Q: What does HSE06 + spin-orbit coupling give for LaInSe2 (space group Amm2)?
A: The undoped Seebeck coefficient at 300 K is 59 μV/K, the undoped Seebeck coefficient at 600 K is 41 μV/K and the undoped Seebeck coefficient at 900 K is 41 μV/K.